First-principles data

[r2SCAN+rVV10] shorted parallel-plate capacitor made of (0001)-oriented WZ AlN and (111)-oriented, titanium-terminated TiN electrodes, 8 cation planes thick, rock-salt TiN strained to fit the film, abrupt single-domain model, with 1 N added for each outermost cation at its top interface, polarized toward the top interface, at the interface that the polarization points away from (remark: not checked against measurements): areal density of N(film)–Ti(electrode) contacts = 12.0 per nm², minimum d(N–Ti) across the interface (film N, electrode Ti) = 2.03 angstrom, average N(film)–Ti(electrode) contact distance = 2.03 angstrom, areal density of Al(film)–Ti(electrode) contacts = 36.0 per nm², minimum d(Al–Ti) across the interface (film Al, electrode Ti) = 3.18 angstrom, average Al(film)–Ti(electrode) contact distance = 3.18 angstrom